Computed values

Within DFT-PBEsol, the (0 1 0) surface of In3PAsSb [Imm2, #44] (10.9-Å-thick slab) is found to have an ionisation energy of 4.66 eV.
Within DFT (LDA), the (010) surface of SnGeO4 [Cmmm] (16.4 Å film) is found to have an ionisation energy of 7.62 eV.
Within PET-MAD-S 1.6+D3(BJ) (machine-learned potential), Al4P2AsSb [Pmm2, #25] is found to have an incompressibility of 69 GPa.
A substitutional molybdenum impurity at the hafnium site in hafnium tantalum carbide (HfTa2C3) [I4/mmm, #139] (1 of 5 replaced) was studied in DFT-r2SCAN, where its lattice constant a equals 3.184 Å, its cell length c equals 13.48 Å, its mean distance between the dopant and its 6 nearest neighbours equals 2.249 Å and its lattice volume change on a per-atom basis equals -1.101 %.
Within DFT-PBEsol, a neutral Hf vacancy (site 1 of 2) in Hf3ZrO8 [I-42m] (24-atom cell) is found to have a theoretical widest DOS gap near the Fermi level EF of 3.575 eV and a theoretical highest occupied to lowest unoccupied eigenvalue gap of 0.000 eV.
Within DFT-PBEsol, Li3Ga2AlSO5 [P1, #1] is found to have a formation energy from the elements of -1.99 eV atom⁻¹.
The (0 1 0) surface of Ga3AlP2As2 [Cm, #8] (4.0-Å-thick slab) was studied in MS2, where its ionisation energy equals 5.75 eV.
Neutral lithium at an interstitial site in antiperovskite Na3OCl (35-atom supercell, referenced to the pure elements) was studied in DFT (LDA), where its E_f equals 1.34 eV.
The (010) surface of InGa3As4 [Cm] (4.1 Å film) was studied in DFT-PBEsol, where its electron affinity equals 3.56 eV.
The (001) surface of MnP [Pnma] (5.8 Å film) was studied in DFT-PBEsol (remark: doubtful), where its surface formation energy equals 2.61 J m⁻².
Within DFT-PBEsol, neutral antisite aluminum on the indium sublattice in indium aluminum nitride (InAl5N6) [P3m1, #156] (48 atoms/cell) is found to have a theoretical widest DOS gap near the Fermi level EF of 2.054 eV and a theoretical highest occupied to lowest unoccupied eigenvalue gap of 2.054 eV.
titanium niobium tantalum carbide (TiNb2TaC4) [P2/m, #10] was studied in DFT-r2SCAN, where its lattice constant a equals 5.432 Å, its lattice constant b equals 3.142 Å and its cell length c equals 5.445 Å.
Within optB88-vdW, the (010) surface of HfTiO4 [Pc] (15.8 Å film) is found to have a theoretical E_gap of 3.15 eV. In the lab, HfTiO4 (orthorhombic, Pbcn) shows an optical gap of 3.42 eV (nanostructure, nanocrystalline sputtered film, allowed indirect transition, optical transmission).
A neutral antimony vacancy in In2AsSb [P-4m2, #115] (32-atom supercell, referenced to the pure elements) was studied in PET-MAD-S 1.6+D3(BJ) (machine-learned potential), where its E_f equals 1.88 eV.
Within DFT-PBE, a neutral titanium vacancy (site 2 of 2) in titanium niobium tantalum carbide (Ti2NbTa2C5) [Cm, #8] (30 atoms/cell) is found to have an electronic density of states near the Fermi level (within about 0.4 eV) of 0.268 states/eV per atom.
rubidium potassium tin oxide (RbKSn2O3) [R-3m, #166] was studied in DFT (LDA), where its hole effective mass mh* harmonically averaged over directions equals 0.145 m₀, its Voigt–Reuss–Hill shear modulus equals 22.43 GPa, its Young's modulus (Voigt–Reuss–Hill average) equals 55.90 GPa, its C11 equals 97.46 GPa, its C12 equals 26.32 GPa and its C13 equals 6.75 GPa.